## α-alumina, Ga on the Al site, charge -1, spin 1/2, about C3 symmetry, nucleus: Al with 6 O at 1.81 to 1.99 Å, 3.67 Å from the atom with the most spin, mean of 3 alike
PBEsol on HSE06 geometries results
remark: this charge is never the stable one
²⁷Al C_Q: -3.73 MHz
spin density integrated over the atom's Voronoi cell: 0.003 electrons

## wurtzite aluminum nitride, C on the Al site, charge -2, spin 1/2, about Cs symmetry, nucleus: Al with 4 N at 1.89 to 1.98 Å and 1 C at 2.13 Å, 2.13 Å from the atom with the most spin, mean of 2 alike
DD-PBE0 on HSE06 geometries results
remark: this charge is never the stable one
²⁷Al C_Q: -2.60 MHz
spin density integrated over the atom's Voronoi cell: 0.013 electrons